Computed values

According to GGA-PBE, YSc2Al3N6 in Cm (remark: doubtful: the cell and its end members may not have kept one structure) has an enthalpy of mixing ΔH_mix from the C2/m end members YSc5N6 and YAl5N6 of 92.68 meV/atom.